{"formula": "tetragonal zirconium oxide", "sg": "P4₂/nmc", "case": "at 1.5 GPa", "xc": "DFT (PBEsol)", "unit cell dimension a [Å]": 3.579, "cell length c [Å]": 5.156, "crystal density [g/cm3]": 6.194, "average nearest-neighbour interatomic distance [Å]": 2.076, "smallest first-neighbour distance of oxygen [Å]": 2.076, "longest center-to-vertex distance in the O coordination polyhedron [Å]": 2.076, "experiment": "ZrO2 (tetragonal, P42/nmc) at ambient pressure: a = 5.11 Å (face-centred fluorite-type cell), density = 6.1 g/cm³ (theoretical density)"}
{"formula": "rhombohedral In₂PAs", "sg": "R3m", "case": "+3% biaxial strain in the (0001) plane", "xc": "DFT (PBEsol)", "unit cell dimension a [Å]": 4.358, "cell length c [Å]": 81.48, "crystal density [g/cm3]": 4.988, "average nearest-neighbour interatomic distance [Å]": 2.594, "smallest first-neighbour distance of phosphorus [Å]": 2.554, "longest center-to-vertex distance in the P coordination polyhedron [Å]": 2.625}